DFT results

Crystal & Space group & Case & Method & Remark & Ionisation energy [eV] \\
\hline
ordered Sb2S1.5Se1.5 & Pmc21 & two-dimensional crystal, 1 layer & r2SCAN+D3(BJ) & doubtful & 5.60 \\
SrSnS2 & P21/m & (010) surface, 10.4 Å film & PBEsol+D3(BJ) & - & 3.55 \\
CsPdBr3 (cesium palladium bromide) & C2/c & (110) face, 19.0 Å film & LDA & - & 5.13 \\
BeZnS2 & - & (11-20) film, about 7 Å thick ({110} on the underlying cubic axes), with O for the outermost S & HSE06 & - & 6.65 \\